Simulation summary

SrSnO$_3$/AgNbO$_3$ heterostructure, (001) orientation, at the in-plane lattice constant of GdScO$_3$
functional: a dielectric-dependent hybrid + spin-orbit coupling
remark: this method failed a lab check: barrier for electrons
electron barrier from the first layer into the second: -0.842 eV

β-Al$_{0.5}$In$_{0.25}$Ga$_{1.25}$O$_3$/β-Al$_{1.5}$In$_{0.25}$Ga$_{0.25}$O$_3$ heterostructure, ($\bar{2}$01) orientation, at the in-plane lattice constant of β-Ga$_2$O$_3$
functional: a dielectric-dependent hybrid + spin-orbit coupling
electron barrier from the first layer into the second: 0.727 eV
calculated first layer's gap: 5.18 eV
calculated second layer's gap: 6.25 eV